Calculated properties

AbC CaB-stacked PtSSe on PtSe2, with PtSSe ordered S-Pt-Se from the bottom, registry given bottom first, anions in caps, strained to a shared lattice constant a by rev-vdW-DF2 (remark: not checked against measurements; sensitive to the choice of valence shells) => total energy referenced to the AbC AbC stacking order 156.86 meV per unit cell, vertical distance between the nearest atomic planes of adjacent layers 3.614 angstrom
a parallel bilayer of CdI2-type ZnBr2 in AbC CaB stacking, sites lettered from the bottom, anions in capitals by rev-vdW-DF2 (remark: not checked against measurements; sensitive to the choice of valence shells) => total energy referenced to the AbC AbC stacking order 53.32 meV per unit cell, vertical distance between the nearest atomic planes of adjacent layers 3.808 angstrom